DFT results

Crystal, Case, Theory, Remark, net charge on Ga from ground-state IAO population analysis [e]
amorphous InGaZnO₄ with an amorphous HfO₂ overlayer, Ga atom (bonded to 5 O at 1.84 to 2.03 Å; 1.0 Å into the amorphous InGaZnO4 from the interface) in a stack, HSE06, one small model of the interface, 1.02